crystal & space group & system & theory & remark & result & experiment \\
\hline
ordered Hf₀.₅Zr₀.₅WC₂ & C2/m, monoclinic & - & HSE06 & doubtful: it includes the strain energy of another functional's geometry & formation enthalpy -0.5 eV per atom & - \\
Sc₃MnAl₃Si₂ & P6̄2m, hexagonal & (101̄0) face, 11.4 Å film & PBEsol & not the ground state & net spin moment 0.1 μ_B/atom & - \\
Y₃Cu₂In₃ & P6̄2m, hexagonal & (101̄0) face, 12.9 Å film & PBEsol & - & specific surface energy 1.4 J/m² & - \\
rhombohedral perovskite KNbO₃ & - & - & DD-r²SCANH & - & calculated maximum gap around the Fermi energy 3.963 eV; calculated E_gap (HOMO-LUMO) 3.963 eV & - \\
CoAg₂Al₂ & I4mm, tetragonal & (110) face, 14.6 Å film & r2SCAN & - & specific surface energy 1.2 J/m² & - \\
Zr₂CoNiSi₂ & Pmc2₁, orthorhombic & - & PET-OMat-S (machine-learned potential) & - & atomic volume 15 Å³ per atom & - \\
ZrNb₂N & P4/nmm, tetragonal & (100) face, 6.6 Å film & r2SCAN & - & electronic DOS in a window of about ±0.2 eV centered on the Fermi energy 0.895 states/eV per atom & - \\
Rb₆AsBi & P6̄m2, hexagonal & - & PBEsol & - & formation enthalpy -0.3 eV per atom & - \\
InGa₄BP₆ & P3m1, trigonal & Ge dopant on a P site (Ge_P) (site 5 of 6), 1 in 24 & BEEF-vdW & doubtful: it includes the strain energy of another functional's geometry & substitution energy E_sub 1.7 eV & - \\
ordered Y₂Si₀.₇₅Ge₁.₂₅O₇ & P1, triclinic & - & HSE06 & - & Debye temperature from elastic constants 526.7 K & - \\
Ca₂ScOsO₆ & P2₁/c, monoclinic & (010) face, 8.4 Å film & PBEsol & not the ground state & calculated band gap 0.0 eV & - \\
LiOH & P4/nmm, tetragonal & neutral H vacancy (V_H), 24-atom cell & LDA & - & total spin moment per cell 1 μ_B; maximum site-projected spin moment 0.686 μ_B & - \\
V₅Mo₂ & C2/m, monoclinic & (100) face, 9.0 Å film & PBEsol & - & WF 3.9 eV & - \\
CsLiPbSe₂ & C2/m, monoclinic & (010) face, 9.0 Å film & HSE03+SOC & doubtful: it includes the strain energy of another functional's geometry & specific surface energy 0.2 J/m² & - \\
NbMo₃Co₃ & P6̄m2, hexagonal & - & r2SCAN & - & electronic DOS in a window of about ±0.4 eV centered on the Fermi energy 0.980 states/eV per atom; polycrystalline shear modulus in the Voigt-Reuss-Hill approximation 134.1 GPa; VRH Young's modulus 344.9 GPa; energy relative to the composition-weighted average of Mo₄Co₃ and Nb₄Co₃ in their P6/mmm forms -32.02 meV atom⁻¹; Poisson's ratio (Voigt–Reuss–Hill average) 0.286; polycrystalline longitudinal elastic wave velocity vl 6.740 km/s & - \\
In₆NP₂As₃ & P1, triclinic & - & HSE06 & - & calculated E_gap (HOMO-LUMO) 0.088 eV & - \\
RhCu₂Al₃ & P3̄m1, trigonal & - & PET-OMat-S (machine-learned potential) & - & atomic volume 13 Å³ per atom & - \\
TiTa₃Nb₂C₃ & P3m1, trigonal & neutral C vacancy (V_C) (site 3 of 3), 36-atom cell & r²SCAN+D3(BJ)-ATM & - & electronic DOS in a window of about ±0.4 eV centered on the Fermi energy 0.466 states/eV per atom & - \\
YHfCoAs₂ & P6₃mc, hexagonal & (101̄0) face, 10.4 Å film & r2SCAN & doubtful & WF 3.5 eV & - \\
LuH₂Br & R3̄m, rhombohedral & - & BEEF-vdW & - & formation enthalpy -1.0 eV per atom & - \\
β1-Ni₃Si & - & - & r2SCAN & - & K0 237 GPa & - \\
ordered MgSn₀.₅Ge₀.₅O₃ & C2/m, monoclinic & - & SevenNet-0 (machine-learned potential) & - & frequency of the highest optical mode at Γ in the computed cell 667.1 1/cm & - \\
V3Ag2SbS6 & P-62m & neutral Sb-on-Ag antisite, 36-atom cell & LDA & - & electronic DOS in a window of about ±0.4 eV centered on the Fermi energy 0.407 states/eV per atom & - \\
Sr₂AuSb & P4/mmm, tetragonal & - & PBEsol & - & electronic DOS in a window of about ±0.4 eV centered on the Fermi energy 0.322 states/eV per atom & - \\
KZnP & P6̄m2, hexagonal & (112̄0) face, 12.1 Å film & r2SCAN & - & ionization potential (IP) 3.8 eV & - \\
Ba₃NiN₂O & P4/mmm, tetragonal & S dopant on a N site (S_N), 1 in 8 & r2SCAN & - & maximum site-projected spin moment 1.088 μ_B & - \\
Ca₃GaO & Pm3̄m, cubic & In dopant on a Ga site (In_Ga), 1 in 8 & r²SCAN+SOC & - & electronic DOS in a window of about ±0.4 eV centered on the Fermi energy 0.512 states/eV per atom & - \\
Ru₂CoNi₂Al₅ & P4mm, tetragonal & - & MACE-MPA-0 (machine-learned potential) & - & polycrystalline shear modulus in the Voigt-Reuss-Hill approximation 100.9 GPa; VRH Young's modulus 254.2 GPa; C11 293.5 GPa; C12 130.1 GPa; C13 110.1 GPa; C33 300.6 GPa & - \\
Hf₂Si & P6̄2m, hexagonal & - & r²SCAN+SOC & - & formation enthalpy -0.7 eV per atom & Hf2Si (I4/mcm): formation enthalpy -188.3 kJ/mol \\
Ag₂Bi₂O₂SSe & P4mm, tetragonal & Sb dopant on a Bi site (Sb_Bi) (site 2 of 2), 1 in 8 & vdW-DF2 & doubtful: it includes the strain energy of another functional's geometry & substitution energy E_sub 0.4 eV & - \\
Fr2SnI4 & I4/mmm & (100) surface, 9.2 Å film & HSE06 & - & specific surface energy 0.1 J/m² & - \\
ordered YZn₂Ga₀.₅Al₁.₅ & P4̄m2, tetragonal & Sn dopant on a Ga site (Sn_Ga), 1 in 4 & PBEsol & - & substitution energy E_sub 0.4 eV & - \\